Simulation summary

Q: What does HSE12 give for orthorhombic CaCu₂O₃ (Cmmm, #65)?
A: The volume is 12 Å³/atom.

Task: estimate the MS-B86bl result for cubic CaIn₃ (Fm3̄m, #225).
Answer: volume 27 Å³/atom